Computed values

formula, case, theory, most-elongated Cu-Cu bond distance at a strain of 0% [Å], "largest interstitial hole radius at 0% strain, measured to the nearest atom centre [Å]"
Σ9 (221) symmetric tilt grain boundary about the [1-10] axis in fcc Cu, "tensile test normal to the boundary, 0 K, zero in-plane strain, 80-site bicrystal, min. width 5.1 Å, GB separation 12 Å, 450 eV cutoff, strain defined on the clean bicrystal length", r²SCAN, 2.45, 1.9